{"compound": "AlB2N3", "space_group": "P3m1, #156", "system": "3 GPa", "method": "vdW-DF2", "volume [Å³ per atom]": 8}
{"compound": "aluminum antimonate", "space_group": "I-4, #82", "method": "MACE-MPA-0 (machine-learned potential)", "volume [Å³ per atom]": 19}
{"compound": "Si5C3", "space_group": "I-42m, #121", "method": "MS-PBEl", "volume [Å³ per atom]": 13}
{"compound": "rhombohedral nickel carbide", "system": "(0001) biaxial strain, ε = -1.2%", "method": "MACE-MPA-0 (machine-learned potential)", "volume [Å³ per atom]": 10}
{"compound": "AlGaInN3", "space_group": "P3m1, #156", "system": "[0001] axis strained uniaxially by +2%", "method": "DFT (PBEsol)", "volume [Å³ per atom]": 13}
{"compound": "Cu4Si", "space_group": "I4/m, #87", "method": "DFT (PBEsol)", "volume [Å³ per atom]": 11}
{"compound": "RuCaP", "space_group": "P4/nmm, #129", "method": "PET-OMat-S (machine-learned potential)", "volume [Å³ per atom]": 19}
{"compound": "Ni6VTiSc4", "space_group": "C2/m, #12", "method": "PET-OMat-S (machine-learned potential)", "volume [Å³ per atom]": 15}
{"compound": "Pt4Pd3Si", "space_group": "I4/mmm", "method": "PET-OMat-S (machine-learned potential)", "volume [Å³ per atom]": 15}
{"compound": "RhPdBi4", "space_group": "P2/m, #10", "method": "PET-MAD-S 1.6 (machine-learned potential)", "volume [Å³ per atom]": 26}
{"compound": "LaRh2PtB", "space_group": "P4/mmm", "method": "OFR2", "volume [Å³ per atom]": 16}
{"compound": "Cu4Nb", "space_group": "I4/m, #87", "method": "PET-OMat-S (machine-learned potential)", "volume [Å³ per atom]": 13}